## cubic Sc3CSb (Pm-3m)
r2SCAN+rVV10 results
shear modulus μ: 82 GPa
Young's modulus E: 197 GPa

## monoclinic Ba8Bi8AtCl39 (P2)
r2SCAN, without spin-orbit coupling, over all directions results
CBM effective mass: 0.52 mₑ